BaH₄O₂Br₂ (space group C2/c), nitrogen-on-oxygen substitution, 1 out of 16 by r²SCAN+D3(BJ) -> calculated gap between filled and empty levels 1.977 eV
Hg₁₃Bi₂Se₉Te₆ (space group P1), near pair by GGA-PBEsol -> calculated gap between filled and empty levels 0.000 eV
palladium tin sulfide PdSnS (space group Pca2₁), neutral tin antisite on the palladium site, calculated in a cell of 24 atoms by HSE -> calculated gap between filled and empty levels 0.000 eV
Cu3In2GaSe6 (space group C2) by AM05 -> calculated gap between filled and empty levels 0.000 eV
SnGe11 (space group P-4m2), P substituting for Ge (site 1 of 6), 1 in 44 by optB88-vdW -> calculated gap between filled and empty levels 0.000 eV
intermetallic CaMgSn (space group P4/nmm), arsenic-on-tin substitution, 1 out of 8 by r²SCAN+SOC -> calculated gap between filled and empty levels 0.000 eV
ZnPVO₅ (space group C2/c), neutral vacant phosphorus site, calculated in a cell of 32 atoms by r²SCAN -> calculated gap between filled and empty levels 0.515 eV
Ag₂Te₂Se (space group P1̄), neutral hydrogen interstitial, calculated in a cell of 30 atoms by HSE -> calculated gap between filled and empty levels 0.000 eV
Bi₃O₄Br (space group P4/mmm), lead-on-bismuth substitution (8-fold site), 1 out of 12 by evGW@r²SCAN -> calculated gap between filled and empty levels 1.315 eV
SnGeSi₁₀ (space group Pmm2), lead-on-silicon substitution (site 8 of 10), 1 out of 20 by GGA-PBEsol -> calculated gap between filled and empty levels 0.000 eV
titanium manganese oxide TiMnO₄ (space group P2₁/c), neutral vacant titanium site, calculated in a cell of 36 atoms by DD-PBE0 -> calculated gap between filled and empty levels 0.359 eV, net spin moment of the cell 4 μB, largest spin moment on one atom 2.505 μB
Ag₄HgGe₂S₇ (space group Cc), iodine-on-sulfur substitution (site 2 of 7), 1 out of 14 by HSE -> calculated gap between filled and empty levels 0.000 eV